DFT results

Within r2SCAN, Cu2SiO3 (Cmc21) is found to have a dE_g/dP of -1.8 meV/GPa, a calculated band-gap deformation potential dE_g/d ln V of 0.10 eV and a bulk modulus B of 53.3 GPa. MgMn3CrO8 (Cm) was studied in r²SCAN+U, where its dE_g/dP equals -1.6 meV/GPa, its calculated band-gap deformation potential dE_g/d ln V equals 0.22 eV, its calculated logarithmic volume derivative of the minimum direct bandgap equals 0.22 eV, its logarithmic derivative of the magnetic moment with respect to volume equals 0.35 and its bulk modulus B equals 140 GPa. Within r2SCAN, AgCrSnSe4 (Imma) is found to have a dE_g/dP of 12.5 meV/GPa, a calculated band-gap deformation potential dE_g/d ln V of -0.81 eV, a calculated logarithmic volume derivative of the minimum direct bandgap of -0.81 eV, a logarithmic derivative of the magnetic moment with respect to volume of 0.55 and a bulk modulus B of 64.8 GPa. Sr2HfZrO6 (Fm-3m) was studied in r2SCAN, where its dE_g/dP equals 14.2 meV/GPa, its calculated band-gap deformation potential dE_g/d ln V equals -2.43 eV, its calculated logarithmic volume derivative of the minimum direct bandgap equals -2.43 eV and its bulk modulus B equals 170 GPa. Y2MoSiO8 (I-4) was studied in r2SCAN, where its dE_g/dP equals 17.1 meV/GPa, its calculated band-gap deformation potential dE_g/d ln V equals -2.77 eV, its calculated logarithmic volume derivative of the minimum direct bandgap equals -3.51 eV and its bulk modulus B equals 162 GPa. Zn3BeS4 (I-42m) was studied in r2SCAN, where its dE_g/dP equals 62.2 meV/GPa, its calculated band-gap deformation potential dE_g/d ln V equals -5.16 eV, its calculated logarithmic volume derivative of the minimum direct bandgap equals -5.16 eV and its bulk modulus B equals 83.0 GPa. CsSrNbS4 (P2_1/m) was studied in r²SCAN+rVV10, where its dE_g/dP equals -57.4 meV/GPa, its calculated band-gap deformation potential dE_g/d ln V equals 1.08 eV, its calculated logarithmic volume derivative of the minimum direct bandgap equals 0.47 eV and its bulk modulus B equals 18.8 GPa. HgCd7Te8 (F-43m) was studied in r²SCAN+rVV10, where its dE_g/dP equals 63.8 meV/GPa, its calculated band-gap deformation potential dE_g/d ln V equals -2.73 eV and its bulk modulus B equals 42.8 GPa. Within r²SCAN+rVV10, Ca5SnSe6 (C2/m) is found to have a dE_g/dP of -77.1 meV/GPa, a calculated band-gap deformation potential dE_g/d ln V of 4.16 eV, a calculated logarithmic volume derivative of the minimum direct bandgap of 3.92 eV and a bulk modulus B of 54.0 GPa. mullite-type Bi2Ga2Al2O9 was studied in r2SCAN, where its dE_g/dP equals -22.0 meV/GPa, its calculated band-gap deformation potential dE_g/d ln V equals 2.40 eV, its calculated logarithmic volume derivative of the minimum direct bandgap equals 3.26 eV and its bulk modulus B equals 109 GPa. Within r²SCAN+U, Mn2(HPO3)F2 (Pnma) is found to have a dE_g/dP of 20.6 meV/GPa, a calculated band-gap deformation potential dE_g/d ln V of -1.30 eV, a calculated logarithmic volume derivative of the minimum direct bandgap of -1.26 eV, a logarithmic derivative of the magnetic moment with respect to volume of 0.04 and a bulk modulus B of 62.8 GPa. CuTe2Cl (P2_1/c) was studied in r²SCAN+rVV10, where its dE_g/dP equals -67.8 meV/GPa, its calculated band-gap deformation potential dE_g/d ln V equals 1.43 eV, its calculated logarithmic volume derivative of the minimum direct bandgap equals 0.54 eV and its bulk modulus B equals 21.1 GPa. Ca2N2S (C2/c) was studied in r2SCAN, where its dE_g/dP equals -13.3 meV/GPa, its calculated band-gap deformation potential dE_g/d ln V equals 0.85 eV, its calculated logarithmic volume derivative of the minimum direct bandgap equals 0.61 eV, its logarithmic derivative of the magnetic moment with respect to volume equals 0.39 and its bulk modulus B equals 63.8 GPa. Ag(XeF2)2(PF6) (I4/mcm) was studied in r²SCAN+rVV10, where its dE_g/dP equals -49.2 meV/GPa, its calculated band-gap deformation potential dE_g/d ln V equals 1.77 eV, its calculated logarithmic volume derivative of the minimum direct bandgap equals 2.59 eV and its bulk modulus B equals 36.0 GPa. lutetium oxyiodide (P4/nmm) was studied in r²SCAN+rVV10, where its dE_g/dP equals 7.2 meV/GPa, its calculated band-gap deformation potential dE_g/d ln V equals -0.21 eV, its calculated logarithmic volume derivative of the minimum direct bandgap equals 1.94 eV and its bulk modulus B equals 29.6 GPa. Within r²SCAN+rVV10, MoTeS (R3m) is found to have a dE_g/dP of -69.4 meV/GPa, a calculated band-gap deformation potential dE_g/d ln V of 2.84 eV, a calculated logarithmic volume derivative of the minimum direct bandgap of -1.17 eV and a bulk modulus B of 40.9 GPa. SrLaMgNbO6 (I-4) was studied in r2SCAN, where its dE_g/dP equals 11.9 meV/GPa, its calculated band-gap deformation potential dE_g/d ln V equals -1.80 eV, its calculated logarithmic volume derivative of the minimum direct bandgap equals -2.02 eV and its bulk modulus B equals 152 GPa. Within r²SCAN+rVV10, Ag2MgSnTe4 (I-42m) is found to have a dE_g/dP of 37.2 meV/GPa, a calculated band-gap deformation potential dE_g/d ln V of -1.60 eV, a calculated logarithmic volume derivative of the minimum direct bandgap of -1.60 eV and a bulk modulus B of 42.9 GPa. TlFeC3O4N (P213) was studied in r2SCAN, where its dE_g/dP equals -78.2 meV/GPa, its calculated band-gap deformation potential dE_g/d ln V equals 0.93 eV, its calculated logarithmic volume derivative of the minimum direct bandgap equals 0.87 eV and its bulk modulus B equals 11.9 GPa. Within r²SCAN+rVV10, Rb2Nb3Cl9 (C2/m) is found to have a dE_g/dP of -37.2 meV/GPa, a calculated band-gap deformation potential dE_g/d ln V of 0.55 eV, a calculated logarithmic volume derivative of the minimum direct bandgap of 0.27 eV and a bulk modulus B of 14.8 GPa. C30H20Cd3N14S12 (P-1) was studied in r²SCAN+rVV10, where its dE_g/dP equals 37.1 meV/GPa, its calculated band-gap deformation potential dE_g/d ln V equals -0.50 eV, its calculated logarithmic volume derivative of the minimum direct bandgap equals -0.52 eV and its bulk modulus B equals 13.5 GPa. Within r²SCAN+rVV10, CrPSe3 (P2_1/m) is found to have a dE_g/dP of 4.1 meV/GPa, a calculated band-gap deformation potential dE_g/d ln V of -0.11 eV, a calculated logarithmic volume derivative of the minimum direct bandgap of -0.81 eV, a logarithmic derivative of the magnetic moment with respect to volume of 0.17 and a bulk modulus B of 27.6 GPa. AgMnAsS3 (P4_322) was studied in r2SCAN, where its dE_g/dP equals -61.5 meV/GPa, its calculated band-gap deformation potential dE_g/d ln V equals 2.99 eV, its calculated logarithmic volume derivative of the minimum direct bandgap equals 2.99 eV, its logarithmic derivative of the magnetic moment with respect to volume equals 0.12 and its bulk modulus B equals 48.6 GPa. C30H28CuN8O6S2 (P-1) was studied in r²SCAN+rVV10, where its dE_g/dP equals -85.0 meV/GPa, its calculated band-gap deformation potential dE_g/d ln V equals 0.99 eV, its calculated logarithmic volume derivative of the minimum direct bandgap equals 1.04 eV and its bulk modulus B equals 11.6 GPa.